Simulation summary

compound	case	theory	result
bare α-Al2O3(0001)	surface Al atom (bonded to 3 O, and to N of the adsorbate; 0.3 Å above the adsorbate-free surface's top heavy atom) beside intact adsorbed MeNH2, coverage 0.73 per nm²	r2SCAN on r2SCAN+rVV10 geometries	Al Bader charge (ground state) 2.46 e; Bader charge of Al with the core hole (hole charge included) 2.94 e
2H-AlN	pair made of hafnium at the aluminum position and hafnium at the aluminum position, charge state -2	r2SCAN	Al Bader charge averaged over 2 atoms located 3.2 Å from the center of the defect 2.38 e; N Bader charge averaged over 2 atoms located 3.3 Å from the center of the defect -2.43 e; N Bader charge averaged over 2 atoms located 3.5 Å from the center of the defect -2.31 e; Bader charge of one Al atom 4.0 Å from the defect center 2.40 e; Bader charge of one Al atom 4.2 Å from the defect center 2.39 e